DFT results

| Crystal | Space group | Case | Theory | Remark | ω_max(Γ) [cm-1] |
|---|---|---|---|---|---|
| PtNi2Al | No. 119 | - | MACE-MPA-0 (machine-learned potential) | without LO-TO splitting | 287 |
| TaW4Mo | P-3m1 | - | MACE-MPA-0 (machine-learned potential) | without LO-TO splitting | 232 |
| Pb4CGe3 | No. 156 | - | HISS | without LO-TO splitting | 480 |
| In3GaAlN5 | R3m | +1.5% biaxial strain in the (10-10) plane | r2SCAN | without LO-TO splitting | 759 |
| In2Al5As4Bi3 | No. 160 | -1.6% uniaxial strain along [1-100] | PBEsol | without LO-TO splitting | 349 |
| ordered Sn0.25Si0.75 | No. 156 | - | PBEsol | without LO-TO splitting | 457 |
| Fe2CrCSn | No. 123 | +1.5% uniaxial strain along [001] | HSE06 | doubtful; without LO-TO splitting | 594 |
| ordered Al2Sb0.5P0.5Bi | No. 82 | - | MACE-MPA-0 (machine-learned potential) | without LO-TO splitting | 342 |
| V5Si | No. 65 | - | r2SCAN | without LO-TO splitting | 397 |
| Hf3W2 | No. 166 | on the lattice of Ta3W2 | HSE06 | without LO-TO splitting | 218 |
| ordered Sb2Se2Te0.5S0.5 | No. 10 | -1.5% biaxial strain in the (001) plane, other dimensions held | r2SCAN+D3(BJ) | without LO-TO splitting | 216 |
| ordered Sn0.25Ge0.75S0.5Se0.5 | No. 160 | at 3 GPa | r2SCAN | without LO-TO splitting | 268 |
| kesterite Cu2ZnGeTe4 | - | +2% uniaxial strain along [100], other dimensions held | SevenNet-l3i5 (machine-learned potential) | without LO-TO splitting | 204 |
| calcium pyrovanadate | No. 12 | - | PET-MAD-S 1.6+D3(BJ) (machine-learned potential) | without LO-TO splitting | 915 |
| calcium indium oxide | No. 63 | - | HSE06 | without LO-TO splitting | 640 |
| FrRb2Ag3Bi2 | No. 166 | - | PBEsol | without LO-TO splitting | 175 |